formula  symmetry  case  functional  remark  result
CdInGaSe2Te2  C2  -  HSE06  -  V/N 31.6 Å³/atom
Ba$_{2}$SrAs$_{2}$  #164  -  vdW-DF2  -  average electron effective mass 0.16 m₀
Sr$_{2}$GaGe  #38  -  SCAN  -  DOS within ~0.2 eV of E$_{F}$ 0.347 states/eV per atom; mean Fermi speed 3.753 10⁵ m/s
Pt2Ni2GeSi  P4mm  -  PBEsol  -  stiffness matrix element C33 370.1 GPa; stiffness matrix element C44 49.30 GPa; free-carrier plasma energy averaged over all directions 3.542 eV; intraband plasma frequency ω$_{p}$ (E ∥ ab) 3.708 eV; intraband plasma frequency ω$_{p}$ (E ∥ c) 3.184 eV; directionally averaged resistivity–mean free path product 28.95 10⁻¹⁶ Ω m²
ZnHg$_{5}$Te$_{6}$  #23  -  rVV10  doubtful: it includes the strain energy of another functional's geometry  formation energy -0.05 eV per atom
TiRuSi  P-62m  -  r2SCAN  -  formation energy -0.90 eV per atom
La$_{2}$FeNiO$_{6}$  #148  -  PBEsol  without LO-TO splitting  highest-frequency Γ mode without LO–TO splitting 579 cm-1
Al$_{5}$N$_{2}$P$_{2}$As  #160  -  HSE06  -  DOS within ~0.2 eV of E$_{F}$ 0.020 states/eV per atom
ZnZrO3  R-3  -  HSE06+BSE  -  exciton binding energy (lowest direct state) 0.594 eV; lowest bright exciton energy 5.143 eV; n$_{BSE}$(589 nm) 2.137
CaLi2In  Fm-3m  -  HSE06  doubtful: it includes the strain energy of another functional's geometry  formation energy -0.31 eV per atom
AgCuAsO$_{4}$  #82  applied [100]–[001] shear of +4.5%  HISS  -  theoretical energy gap 3.88 eV
V$_{4}$PtZn  #123  -  HSE06  -  lowest q = 0 optical phonon frequency ν$_{opt}$ (minus sign if imaginary) 55.47 cm-1
SrO4  C2/c  -  SevenNet-0 (machine-learned potential)  doubtful: it relaxed to a cell whose proportions differ from the given one's by over 8%  lowest q = 0 optical phonon frequency ν$_{opt}$ (minus sign if imaginary) 13.26 cm-1
Zr$_{2}$Nb$_{2}$CoIrSi$_{4}$  #21  -  BLYP  -  magnetic moment per atom 0.12 Bohr magnetons per atom
LaYRu$_{4}$  #216  -  PBEsol  without LO-TO splitting  highest-frequency Γ mode without LO–TO splitting 246 cm-1
ZrPd$_{2}$O$_{6}$  #162  under uniaxial strain of +0.5% in the [1$\bar{1}$00] direction  PBEsol  doubtful  static k value 23.2